DFT results

Formula  Space group  Case  Theory  Result
InGa3TeSe3  R3m  -  r²SCAN+rVV10  cell volume per atom 27 Å^3/atom
Fe2VAl  Fm-3m  -  DFT (r2SCAN)  cell volume per atom 11 Å^3/atom
hexagonal Lu3Pd3SbAs2  P-62m  -  DFT (PBEsol)  E_form -1.1 eV per atom
cubic Sr2ZnTeO6  Fm-3m  -  a calculation of effective masses (r²SCAN on HSE06's structure, without spin-orbit coupling)  smallest principal effective mass of holes 2.06 m_e; largest principal effective mass of holes 2.06 m_e; splitting between the top two valence bands at the VBM 0.00 eV; smallest splitting between the lowest and next conduction bands near the conduction band minimum 3.79 eV; minimum VB1–VB2 splitting over states near the VBM 0.00 eV
Rb2PdS2  Immm  -  r²SCAN+rVV10  E_form -1.1 eV per atom
Sr3TbHg3Tl  R-3m  -  DFT (r2SCAN)  E_form -0.6 eV per atom
KNbTe2  P63/mmc  carriers: electrons  PBEsol, with HSE06's band energies  share of electron resistivity from LA and TA phonon scattering (nearest 5%) 10 %; electron density-of-states effective mass (HSE06) 2.82 m_e
orthorhombic barium zirconium selenide  Cmc2_1  -  r²SCAN+rVV10  D_calc 5.47 g/cm^3; energy above the convex hull of competing phases 74 meV atom⁻¹; cohesion energy 5.15 eV per atom
KSr2Cu2Br2  P-6m2  -  DFT (r2SCAN)  calculated VBM–CBM gap 0.0 eV
rhombohedral zinc hexafluorogermanate  R-3  -  DFT (r2SCAN)  cell volume per atom 12 Å^3/atom
half-Heusler TiIrSb  -  -  r²SCAN with spin-orbit coupling  Δ_SO (r2SCAN+SOC) 0.509 eV; VB-edge spin splitting Δ_v from r2SCAN 0.000 meV; conduction-band-edge spin splitting calculated with r²SCAN 0.000 meV; Rashba parameter at the conduction band minimum (r2SCAN) 0.01 eV Å; valley splitting Δ_v of the valence band edge at the r²SCAN level 0.000 meV
hexagonal BaIn2Sb2  P6_3/mmc  -  r²SCAN+rVV10  magnetic moment 0.0 μ_B/atom
Ca2Ge2Bi  P4/mbm  -  DFT (r2SCAN)  cell volume per atom 26 Å^3/atom
rhombohedral GeSb3Te5I  R3m  -  r²SCAN+D4  magnetic moment 0.0 μ_B/atom
hexagonal WTe  P6_3/m  -  r²SCAN+rVV10  magnetic moment 0.0 μ_B/atom
tetragonal LuZrSb  I4/mmm  -  r²SCAN+rVV10  cell volume per atom 24 Å^3/atom